{"compound": "amino-functionalized HfO2(001) (monoclinic phase, μ-NH2 coverage 3.8/nm², μ-OH coverage 3.8/nm²)", "system": "reaction [C4H9S]* + HfCl4 → Cl* + [C4H9S]HfCl3 at a full inhibitor layer of butanethiol (bound by BuSH + NH2* → C4H9S* + NH3; 3.8 per nm²), 1.06 nm² surface unit cell, gas-phase pressure of 10 Pa", "method": "transition-state theory on HSE06-D3(BJ)//r2SCAN+rVV10", "remark": "not checked against measurements; from a constrained structure, not a true saddle; the constraint may raise the top; the slab has a lower form; with estimated vibrations", "log10 of the rate constant of the reaction from the adsorbed state in s⁻¹ (250 °C)": 2.5}